Computed values

B19 Mg0.5Cd0.5, (110) surface plane, 6.9 Å film | DFT (r2SCAN) | density of states within about 0.2 eV of the Fermi level 0.384 states/eV per atom
LuAsO4 (I41/amd), P substituting for As, 1 in 8 | DFT (r2SCAN) | substitution energy -4.0 eV
HfSnS4 (Imma), (110) surface plane, 10.4 Å film | MS2 (remark: doubtful: it includes the strain energy of another functional's geometry) | surface energy 0.4 J/m²
Heusler LuCu2In, (110) surface plane, 7.0 Å film | PBE+D3(BJ) | work function 3.9 eV
ordered AlSe0.5S0.5 (P-6m2), Sn-for-Al substitution (next to 1 Al and 3 S), 1 in 16 | PBE+D3(BJ) | lattice constant a 3.648 Å | lattice constant c 15.97 Å | mean distance from the doped site to its 4 nearest neighbours 2.582 Å | change in volume per atom 0.511 %
PbSi3CGe3 (Cm), (010) surface, 11.5 Å film | DFT (PBEsol) | work function 4.4 eV
L10 MnGa, (110) surface plane, 5.8 Å film | AM05 | density of states within about 0.2 eV of the Fermi level 0.889 states/eV per atom | spin polarisation near the Fermi level -29.30 % | largest spin moment on one atom 3.312 μB
Al2AsSb (R3m), (11-20) surface, 14.6 Å film | WC | electron affinity 4.4 eV
Hf3GeSi4O16 (P1) | DFT (PBEsol) | mean distance from Ge to its 4 nearest neighbours 1.747 Å
ordered SnS1.5Te0.25Se0.25 (R3m) | DFT (r2SCAN) | mean electron mass 0.39 electron masses
ordered In0.75Ga0.25Se, isolated sheet | DFT (PBEsol) | lattice constant a 3.921 Å | lattice constant b 6.803 Å | height between the outermost atoms 5.329 Å
ordered TaW1.5Mo0.5 (Cmm2) | EAM (force field) | lowest optical phonon at the zone centre (negative if imaginary) 54.95 cm⁻¹
1T-VTe2 (P-3m1), isolated sheet, 4 layers | rev-vdW-DF2 | net moment 0.2 μB per atom
RhCo4Ni2 (R3m) | DFT (PBE) | lattice constant a 2.548 Å | lattice constant c 43.14 Å | density 9.365 g/cm³ | mean distance to the nearest neighbour 2.489 Å | shortest distance between two atoms 2.476 Å
Li2Bi2Se3S (Imm2), (100) surface, 11.2 Å film | DFT (LDA) | ionization potential 5.0 eV
TiTaAl4 (Amm2), Si-for-Al substitution (site 4 of 4), 1 in 24 | DFT (PBEsol) | lattice constant a 3.951 Å | lattice constant b 3.885 Å | lattice constant c 12.19 Å | mean distance from the doped site to its 12 nearest neighbours 2.812 Å | change in volume per atom -0.475 %
ferroelectric orthorhombic HfO2, (100) surface plane, 10.5 Å film | DFT (PBE) | electron affinity 2.8 eV [experimental value: HfO2 (phase not stated): electron affinity 2.5 eV]
ordered W0.5Mo0.5SSe (P3m1), neutral S-on-Mo antisite defect, 24-atom cell | PBE+D3(BJ) | mean outward shift of the defect site's first shell of neighbours 0.083 Å | largest shift of a host atom 0.126 Å
Au2PbP2 (Cmcm), Bi-for-Pb substitution, 1 in 6 | DFT (PBEsol) | lattice constant a 3.239 Å | lattice constant b 11.37 Å | lattice constant c 11.21 Å | mean distance from the doped site to its 9 nearest neighbours 3.175 Å | change in volume per atom 0.130 %
ordered W0.5Mo0.5Si2 (P4/mmm), (101) surface plane, 8.9 Å film | PW91 | density of states within about 0.2 eV of the Fermi level 0.471 states/eV per atom
In4GaP4As (Cm), (010) surface, 4.1 Å film | HSE06@PBE | computed band gap 2.3 eV
stishovite (SiO2) (P42/mnm), (110) surface, 12.0 Å film | hybrid DFT (HSE06) | electron affinity 3.7 eV [experimental value: SiO2 (amorphous): electron affinity 0.9 eV (298 K)]
TaW, film, in (100) orientation,, about 8 Å thick, with Mo for the outermost Ta | DFT (PBEsol) | mean distance to the nearest neighbour 2.662 Å | height between the outermost atoms 5.989 Å | distance from a replaced site to the nearest atom of the rest of the film 2.635 Å
TiMoN (P3m1), (11-20) surface, 7.5 Å film | DFT (PBEsol) | computed band gap 0.0 eV
TiNiSi (F-43m) | PBE0 | computed band gap 1.7 eV
MoSeTe (P6_3mc), isolated sheet, 4 layers | DFT (LDA) (remark: doubtful) | work function 5.6 eV
Ta2NbSi6 (C222), Zr-for-Nb substitution, 1 in 4 | DFT (PBE) | lattice constant a 4.825 Å | lattice constant b 8.345 Å | lattice constant c 6.626 Å | mean distance from the doped site to its 10 nearest neighbours 2.748 Å | change in volume per atom 0.956 %
ordered Zn0.25Cd0.75Se (I-42m), isolated sheet, 3 layers | PBE+D3(BJ) | cleavage energy 0.5 J/m²
C, substitutional F in a sheet, 1 in 32 | DFT (PBEsol) (remark: doubtful) | net spin moment of the cell 0.333 μB | largest spin moment on one atom 0.035 μB
A15 Ti3Ir (Pm-3n), neutral Ti-on-Ir antisite, 32-atom cell, Ti-rich | DFT (r2SCAN) | defect formation energy 0.8 eV
full-Heusler Co2FeAl | WC | net moment 1.2 μB per atom [experimental value: saturation moment per atom 1.32 μB (L2_1, 4 K)]
GeSi2N4 (Pm), neutral N vacancy (site 8 of 8), 28-atom cell | DFT (PBEsol) | computed widest gap near the Fermi level 1.022 eV | computed gap between filled and empty levels 0.000 eV